[PBE] (001)-oriented FK surface in Fm-3m, d_slab = 8.1 Å: average nearest-neighbor distance ⟨dNN⟩ = 2.690 Å, slab thickness d between the centres of the outermost atoms = 5.399 Å, shortest interatomic distance = 2.681 Å
[PBE] (10-10)-oriented 2H-AlN surface, d_slab = 8.1 Å: average nearest-neighbor distance ⟨dNN⟩ = 1.836 Å, slab thickness d between the centres of the outermost atoms = 6.254 Å, shortest interatomic distance = 1.780 Å